HfInTe₂ (hafnium indium telluride) [R3̄m, no. 166] by DFT-PBEsol → heat of formation -0.48 eV atom⁻¹